When Ca2ThPuN4 in P2/m, No. 10 is calculated with HSE06 hybrid DFT, the calculated band gap is 1.72 eV.

We ran HSE06 hybrid DFT on Sr2UVO6 in P2_1/c, No. 14 and found that its calculated band gap is 2.99 eV.

When Ni2IrCu in Cmmm, No. 65 is calculated with HSE06 hybrid DFT, the calculated band gap is 0.00 eV.

When Cu6GeSi in P4/mmm is calculated with r2SCAN meta-GGA, the calculated band gap is 0.00 eV.